{"formula": "BaAg2GeTeS3", "sg": "P1", "xc": "r2SCAN+rVV10", "elastic constant (C44) [GPa]": 18.9, "elastic constant (C55) [GPa]": 16.3, "elastic constant (C66) [GPa]": 16.6, "elastic constant (C14) [GPa]": -3.8, "elastic constant (C15) [GPa]": 6.4, "elastic constant (C16) [GPa]": -6.1}
{"formula": "LaPdPO", "sg": "P4/nmm", "xc": "r2SCAN meta-GGA", "states at the Fermi level [per eV per atom]": 0.34}
{"formula": "CoNiIr2", "sg": "I-4m2", "xc": "r2SCAN meta-GGA", "largest spin moment within a sphere [μB]": 1.89}
{"formula": "Li2SrNpBr8", "sg": "P-1", "xc": "r2SCAN+rVV10", "electron mass (at 6° from the normal to the ab plane) [m_e]": 9.0, "electron mass (at 12° from [1−10]) [m_e]": 17}
{"formula": "SrCaAgTe3", "sg": "Cmcm", "xc": "r2SCAN+rVV10", "unscreened plasma energy of free electrons [eV]": 2.09, "least unscreened plasma energy over polarisations [eV]": 1.74, "lowest plasmon [eV]": 1.60, "width of clear window above plasmon [eV]": 0.00, "sunlight absorbed by an opaque piece [%]": 73, "daylight through a 10 nm film [%]": 92}
{"formula": "BaSrTiSe4", "sg": "P21/m", "xc": "r2SCAN+rVV10 shifted to the HSE06 gap", "refractive index at long wavelengths": 2.43, "electronic permittivity": 5.92, "refractive index at 589 nm": 2.67, "birefringence at long wavelengths": 0.028, "birefringence at 589 nm": 0.072, "onset of direct absorption at 1 per μm [eV]": 2.71}
{"formula": "LaTaN2S", "sg": "P4mm", "xc": "r2SCAN shifted to the HSE06 gap", "refractive index at long wavelengths": 2.77, "electronic permittivity": 7.66, "refractive index at 589 nm": 3.09, "birefringence at long wavelengths": 0.216, "birefringence at 589 nm": 0.422, "onset of direct absorption at 1 per μm [eV]": 2.29}
{"formula": "MgNi4Al3", "sg": "P4/mmm", "xc": "r2SCAN meta-GGA", "nearest neighbours (Ni–Al) [Å]": 2.43, "nearest neighbours (Mg–Ni) [Å]": 2.68}